Simulation summary

At the r2SCAN+rVV10 and r2SCAN level, ordered Mg0.5Zn0.5Se (Pmc2_1) shows an elastic constant (C11) of 89.1 GPa, an elastic constant (C12) of 45.7 GPa, an elastic constant (C13) of 37.2 GPa, an elastic constant (C22) of 89.3 GPa, an elastic constant (C23) of 40.4 GPa and an elastic constant (C33) of 100 GPa.

At the DFT-r2SCAN level, CdBeGe2As4 (I-4) shows an elastic constant (C16) of 0.4 GPa.